F₂O₆P₂Zr [P-3m1, trigonal] by HSE06+D3 → calculated E_g 6.09 eV
Ga2Se5 [C2/m] by vdW-DF3-opt2 → calculated E_g 0.93 eV
AlIO₆Sr [P-31c, trigonal] by diffusion Monte Carlo on cohesion (with LDA's fixed nodes) → cohesive energy E_coh from diffusion quantum Monte Carlo 4.51 eV/atom
Cu5MgO8 [I-4m2] by r2SCAN+U → enthalpy of formation -0.92 eV/atom
orthorhombic NiO₃Y perovskite by r2SCAN meta-GGA → enthalpy of formation -2.52 eV/atom
NiSc2IrO6 [P21/c] by r2SCAN+U → calculated E_g 0.00 eV
Ca₄H₆O [P4₂/nmc, tetragonal] by HSE06 hybrid DFT → enthalpy of formation -1.02 eV/atom
AlI3 [C2/m], (010) surface by r2SCAN meta-GGA → surface energy σ 0.03 J/m2
BP4S3Br3 [P21/m] by r2SCAN+D4 → rigidity modulus 8 GPa, Young modulus 19 GPa
GeSe [Cmcm, orthorhombic] by r2SCAN+rVV10 → enthalpy of formation -0.16 eV/atom; vs experiment: GeSe (Pnma): formation enthalpy -50.3 kJ/mol (298.15 K, fluorine combustion calorimetry)
monoclinic Ga₂O₃ by HSE06 hybrid DFT → calculated E_g 4.17 eV; vs experiment: band gap 4.9 eV (bulk)
BaPd2Sn [Pmmn] by the RPA on formation and cohesion (on r2SCAN's orbitals) (remark: from white Sn) → formation energy in the random phase approximation -0.78 eV/atom
V3Zn [Cmmm] by DFT (PBEsol) → rigidity modulus 59 GPa, Young modulus 160 GPa
sodium gadolinium titanium oxide (NaGdTiO₄) [Pbcm, orthorhombic] by a test of r2SCAN+U's magnetic order (no splitting calculated) (remark: not an altermagnet) → average altermagnetic splitting ⟨ΔE⟩ from HSE06 0.000 eV
gallium aluminum oxide (Ga₄Al₂O₉) [P-1, triclinic] by r2SCAN meta-GGA → enthalpy of formation -2.49 eV/atom
Ga₂O₇Si₂ [P2₁/c, monoclinic] by G0W0 with the Bethe-Salpeter equation (from r2SCAN) → lowest direct exciton energy (G0W0+BSE) 6.64 eV, calculated electron–hole binding energy counted in the optical gap E_opt 0.56 eV
Ti3Tc2Al [P4/mmm] by r2SCAN meta-GGA → atomic volume 15.3 Å^3/atom
gallium sulfide (GaS) [R-3m, rhombohedral] by r2SCAN+rVV10 → total magnetic moment per atom 0.00 μ_B/atom
zirconium manganese germanide (ZrMn₆Ge₆) [P6/mmm, hexagonal] by r2SCAN meta-GGA → calculated density 7.74 g/cc, decomposition energy (negative if stable) 4 meV atom⁻¹, cohesive energy (E_coh) 4.00 eV/atom, DOS at E_F 0.27 per eV per atom
CsMgAs [P4/nmm] by AFQMC on cohesion (against r2SCAN+rVV10) → ΔE_coh (AFQMC − DFT) -0.16 eV/atom
InGaTeS2 [Cmc21] by HSE06+D3 → enthalpy of formation -0.63 eV/atom
Cd₅S₄Te [I-4, tetragonal] by HSE06 hybrid DFT → calculated E_g 1.91 eV; vs experiment: CdS0.8Te0.2 (alloy, wurtzite, P63mc): optical gap 2.0 eV (film, direct allowed transition, optical transmission)
AsScTe [P4/nmm, tetragonal] by r2SCAN+rVV10 → calculated E_g 0.00 eV
technetium germanide (Tc₂Ge) [I4/mmm, tetragonal] by the RPA on the volume (on r2SCAN's orbitals) → V_0 (RPA) 13.96 Å^3/atom